Crystal & Symmetry & Case & Functional & Result \\
\hline
rhombohedral V₂O₃ & R3̄ & (112̄0)-oriented surface, 9.5 Å thick & PBEsol & mean distance to the nearest neighbour 1.897 Å; distance between the film's outermost nuclei 9.559 Å; shortest distance between two atoms 1.780 Å \\
OsBiSe & P21/c & (001) surface, 12.0 Å film & r2SCAN & mean distance to the nearest neighbour 2.506 Å; distance between the film's outermost nuclei 10.41 Å; shortest distance between two atoms 2.370 Å \\
VPtGa & I4mm & (110) surface, 5.9 Å film & r2SCAN & mean distance to the nearest neighbour 2.532 Å; distance between the film's outermost nuclei 4.504 Å; shortest distance between two atoms 2.494 Å \\
YScAs & P4/nmm & (101) surface, 3.6 Å film & r2SCAN & mean distance to the nearest neighbour 2.760 Å; distance between the film's outermost nuclei 3.117 Å; shortest distance between two atoms 2.721 Å \\
Y4Ag2ZnAl & R-3m & (10-10) surface, 4.4 Å film & r2SCAN & mean distance to the nearest neighbour 2.922 Å; distance between the film's outermost nuclei 3.091 Å; shortest distance between two atoms 2.860 Å \\
tetragonal CaY₂As₂ & P4/mbm & (100)-oriented surface, 11.6 Å thick & r2SCAN & mean distance to the nearest neighbour 2.854 Å; distance between the film's outermost nuclei 10.07 Å; shortest distance between two atoms 2.798 Å \\
tetragonal LaAu₂In₂ & I4/mmm & (100)-oriented surface, 8.7 Å thick & r2SCAN & mean distance to the nearest neighbour 2.852 Å; distance between the film's outermost nuclei 7.134 Å; shortest distance between two atoms 2.738 Å \\
rhombohedral Mn₃Co₃Si₂ & R3m & (112̄0)-oriented surface, 9.8 Å thick & r2SCAN & mean distance to the nearest neighbour 2.376 Å; distance between the film's outermost nuclei 8.838 Å; shortest distance between two atoms 2.306 Å \\
tetragonal Na₂AgAsS₄ & I4̄ & (100)-oriented surface, 7.0 Å thick & HSE06 & mean distance to the nearest neighbour 2.369 Å; distance between the film's outermost nuclei 6.292 Å; shortest distance between two atoms 2.132 Å \\
monoclinic Hf₂Zr₃Se₁₀ & C2/m & sheet, 2L & HSE06+D3 & mean distance to the nearest neighbour 2.670 Å; height between the outermost atoms 9.486 Å; mean spacing of the layers 6.334 Å \\
HfNb2VC4 & I4/mmm & (100) surface, 11.1 Å film & r2SCAN & mean distance to the nearest neighbour 2.127 Å; distance between the film's outermost nuclei 9.178 Å; shortest distance between two atoms 1.963 Å \\
tetragonal V₄SiSb₂ & I4/mcm & (101)-oriented surface, 4.2 Å thick & r2SCAN & mean distance to the nearest neighbour 2.433 Å; distance between the film's outermost nuclei 3.587 Å; shortest distance between two atoms 2.165 Å \\
orthorhombic Sr₂Zn₃O₅ & Immm & (010)-oriented surface, 6.3 Å thick & HSE06 & mean distance to the nearest neighbour 2.066 Å; distance between the film's outermost nuclei 4.485 Å; shortest distance between two atoms 1.870 Å \\
TaRh₂Al & - & (110) film, about 10 Å thick, with gallium in place of the outermost aluminum & PBEsol & mean distance to the nearest neighbour 2.588 Å; height between the outermost atoms 8.577 Å; distance from a replaced site to the nearest atom of the rest of the film 2.633 Å \\
B2 VTc & - & (110)-oriented surface, 6.3 Å thick & r2SCAN & mean distance to the nearest neighbour 2.541 Å; distance between the film's outermost nuclei 4.098 Å; shortest distance between two atoms 2.541 Å \\
tetragonal Hf₃Ge₂ & P4/mbm & (101)-oriented surface, 4.9 Å thick & r2SCAN & mean distance to the nearest neighbour 2.673 Å; distance between the film's outermost nuclei 4.207 Å; shortest distance between two atoms 2.592 Å \\